HSE06+D3 predicts that AlCdSbTe (R3m, no. 160) has a net spin moment of 0.00 μB per atom.
Boltzmann equation in r2SCAN gives Ru<sub>2</sub>Sc<sub>7</sub>Te<sub>2</sub> (Imm2, no. 44) (remark: without scattering by electrons or spins; metallic, and in good metals electrons carry most of the heat; the lattice part leaves out scattering by electrons, so may be too high) a max/min LTC anisotropy at 300 K (DFT-r2SCAN + BTE) of 1.31, a smallest principal value of the lattice thermal conductivity tensor at 300 K from the Boltzmann transport equation with r²SCAN of 1.66 W/mK, an average lattice thermal conductivity at 300 K from the Boltzmann transport equation with r2SCAN of 1.88 W/mK and an average lattice thermal conductivity at 300 K for a grain size of 20 nm (r2SCAN) of 0.946 W/mK.
r2SCAN+rVV10 gives In3AlSb4 (P-43m) a net spin moment of 0.00 μB per atom.
r2SCAN+rVV10 gives the (10-1) surface of YSc3S6 (P21/m) a surface energy of 0.90 J m⁻².
r2SCAN predicts that FeCo4Al3 (Im-3m) has a shear modulus μ of 96 GPa and an elastic modulus (E) of 249 GPa.
phonons at Γ and the response to a field (r2SCAN) predicts that Sc4Al4O11 (P1) has a low-frequency dielectric constant used as input to AMSET of 19.3 and an effective polar optical phonon energy of 79 meV.
r2SCAN gives GaFeTa<sub>4</sub> (P4/mcc, no. 124) a mass per unit volume of 14.35 g/cc, a decomposition energy ΔE<sub>d</sub> (compound minus competing phases) of 25 meV atom⁻¹, an atomization energy per atom of 6.72 eV per atom and a density of states at the Fermi energy of 0.63 per eV per atom.
r2SCAN predicts that Hg<sub>3</sub>La<sub>2</sub> (Cmcm, no. 63) has a shear modulus μ of 20 GPa and an elastic modulus (E) of 53 GPa.